Simulation summary

BaZnCu2P2 in P-3m1
functional: OFR2
formation energy: -0.47 eV/atom

Li4RhAg3 in R-3m
functional: LDA
remark: doubtful: it includes the strain energy of another functional's geometry
formation energy: -0.13 eV/atom

AuAl8 in I4/mmm
functional: HSE06
remark: doubtful: it includes the strain energy of another functional's geometry
formation energy: -0.07 eV/atom

Y4CdAuZn2 in Pmm2
functional: vdW-DF-C09
formation energy: -0.51 eV/atom